DFT results

1. Mg2Ag3In (Cmmm): HSEsol N(E) within ~0.4 eV of E_F 0.213 states/eV per atom
2. AlGaPdRu (Pmmm), neutral palladium vacancy, 32-atom supercell: r2SCAN meta-GGA N(E) within ~0.4 eV of E_F 0.267 states/eV per atom
3. RuCu3Al8 (Pm-3m), Fe substituting for Al, 1 in 32: HSE12s N(E) within ~0.4 eV of E_F 0.323 states/eV per atom, spin polarization near E_F -2.32 %, total spin magnetic moment of the cell 3.542 Bohr magnetons, maximum site-projected spin moment 3.658 Bohr magnetons
4. Au8In3 (C2/m), neutral Ne interstitial, 33-atom cell: TM N(E) within ~0.4 eV of E_F 0.277 states/eV per atom
5. B20 NiSi (P213), beryllium-for-silicon substitution, doped with 12.5% beryllium: r2SCAN meta-GGA N(E) within ~0.4 eV of E_F 0.255 states/eV per atom
6. Ga3U (Pm-3m), cadmium-for-gallium substitution, 1 of 24 replaced: rVV10 N(E) within ~0.4 eV of E_F 1.021 states/eV per atom, total spin magnetic moment of the cell 0.000 Bohr magnetons
7. C2NO3Ti6 (C2/m): DFT-LDA N(E) within ~0.4 eV of E_F 0.408 states/eV per atom
8. Hf4NiSn (P4/mcc), bismuth-for-tin substitution, 1 of 4 replaced: HSE06 hybrid DFT N(E) within ~0.4 eV of E_F 0.699 states/eV per atom
9. HfNi11P (C2/m), neutral nickel vacancy (next to 2 Hf, 9 Ni and 1 P), 26-atom supercell: HSE06 hybrid DFT N(E) within ~0.4 eV of E_F 0.641 states/eV per atom
10. Y3Pd4Ga4 (C2/m): r2SCAN meta-GGA N(E) within ~0.4 eV of E_F 0.518 states/eV per atom
11. Ti3VN4 (Cmmm), Mn substituting for V, 1 in 4: r2SCAN meta-GGA (remark: doubtful: the cells may be in different spin or electronic states, so their differences needn't come from the stated change) N(E) within ~0.4 eV of E_F 0.397 states/eV per atom
12. Fe7B3 (P63mc): r2SCAN meta-GGA N(E) within ~0.4 eV of E_F 0.454 states/eV per atom, spin polarization near E_F -30.42 %, maximum site-projected spin moment 2.590 Bohr magnetons